DFT results

loss of a C atom from CH3NC(C)O* to the Ru(10-11) surface, leaving CH3NCO* + C* by r2SCAN+rVV10//rev-vdW-DF2 (remark: the same calculation in rev-vdW-DF2 missed its lab check) -> forward activation barrier from the adsorbed reactant 0.62 eV
the reaction CNH* → NH* + C* on Si-terminated CoSi2(111) by RPBE//rev-vdW-DF2 (remark: the surface itself rearranges) -> forward activation barrier from the adsorbed reactant 1.95 eV
reaction SiOC(CH3)(CHC(CH3)(O))* → acac* + Si* on Si-terminated NiSi2(111), acac: acetylacetonate by r2SCAN+rVV10//rev-vdW-DF2 (remark: the same calculation in rev-vdW-DF2 missed its lab check) -> forward activation barrier from the adsorbed reactant 1.14 eV
TiHBr3(ads) → TiBr3(ads) + H(ads) on Al-terminated Al3Ti(110) by RPBE//rev-vdW-DF2 -> forward activation barrier from the adsorbed reactant 0.69 eV
the reaction H2* → 2 H* on Al/Ni-terminated NiAl(110) precovered with 7.5 Cl per nm², 0.94 nm² cell by optB88-vdW//rev-vdW-DF2 (remark: the same calculation in rev-vdW-DF2 missed its lab check on clean surfaces' barriers) -> forward activation barrier from the adsorbed reactant 0.12 eV, reverse barrier height, E_b,rev, from products at infinite separation on the surface 0.61 eV, energy of the activated complex relative to the reactant in the gas phase 0.00 eV
reaction Ir(EtCp)(cod)* → Ir(EtCp)* + cod* on Ir(111) precovered with 5.0 O per nm², 1.61 nm² cell, cod: 1,5-cyclooctadiene by RPBE//rev-vdW-DF2 (remark: the barrier may be too high, as the path starts above the reactants' lowest state; DFT didn't follow the whole path) -> forward activation barrier from the adsorbed reactant 2.61 eV
the reaction CHNH2* → NH2* + CH* on N/Ti-terminated TiN(100) by optB88-vdW//rev-vdW-DF2 (remark: the same calculation in rev-vdW-DF2 missed its lab check) -> forward activation barrier from the adsorbed reactant 0.90 eV
the reaction CH3OH* → CH3O* + H* on Al-terminated Al3Ta(110) by RPBE//rev-vdW-DF2 -> forward activation barrier from the adsorbed reactant 0.59 eV, energy of the activated complex relative to the reactant in the gas phase 0.30 eV
cyclo[CH2CH2CH2CH2CH2]* + * → cyclo[CH2CH2CH2CH2CH]* + H* over Mo(321) by optB88-vdW//rev-vdW-DF2 (remark: the same calculation in rev-vdW-DF2 missed its lab check) -> forward activation barrier from the adsorbed reactant 0.45 eV, energy of the activated complex relative to the reactant in the gas phase -0.22 eV
reaction SiCl* → Cl* + Si* on Si/Ti-terminated Ti5Si3(0001) by rev-vdW-DF2 (remark: this method missed its lab check; the program warned about an electronic state; the barrier may be too low, as DFT didn't follow the whole path) -> forward activation barrier from the adsorbed reactant 0.06 eV
decomposition of adsorbed SiIOCH(CH2N(CH3)2)(CH3) to adsorbed dmap and SiI on Ni-terminated δ-phase Ni2Si(100) (lattice parameters b < a < c), dmap: 1-dimethylamino-2-propoxide by optB88-vdW//rev-vdW-DF2 (remark: the same calculation in rev-vdW-DF2 missed its lab check; further bonds break past the saddle) -> forward activation barrier from the adsorbed reactant 1.04 eV
scission of surface-bound CCCCC into surface-bound CCCC and a carbon adatom on the Al termination of RuAl(100) by RPBE//rev-vdW-DF2 (remark: a much lower path may exist) -> forward activation barrier from the adsorbed reactant 2.08 eV
the reaction C2H4* → CH2CH* + H* on Si-terminated Mo5Si3(110) by rev-vdW-DF2 (remark: this method missed its lab check) -> forward activation barrier from the adsorbed reactant 0.78 eV, energy of the activated complex relative to the reactant in the gas phase -0.67 eV
fragmentation of surface-bound SiHOCH(CH3)2 into surface-bound CH3CH(CH3)O and SiH on the Si-terminated (021) plane of C49-type TiSi2 (a shortest, b longest) by rev-vdW-DF2 (remark: this method missed its lab check; the surface itself rearranges) -> forward activation barrier from the adsorbed reactant 0.16 eV
splitting of Sc(C2H5)Br2* into ScBr2* + C2H5* on the mixed aluminum/scandium-terminated Al3Sc(111) surface by r2SCAN+rVV10//rev-vdW-DF2 (remark: the same calculation in rev-vdW-DF2 missed its lab check) -> forward activation barrier from the adsorbed reactant 0.58 eV
reaction Ni(Me-amd)* → Ni* + Me-amd* on Ni(111), Me-amd: N,N'-dimethylacetamidinate by RPBE//rev-vdW-DF2 -> forward activation barrier from the adsorbed reactant 0.33 eV